First-principles data

antiperovskite Sc3InN (Pm-3m), C substituting for N, 1 in 8; r2SCAN+SOC; density of states within about 0.4 eV of the Fermi energy: 0.432 states/eV per atom
CuRh2Sn2 (Pmma), neutral interstitial Sn, 30-atom cell; DFT-PBEsol; density of states within about 0.4 eV of the Fermi energy: 0.445 states/eV per atom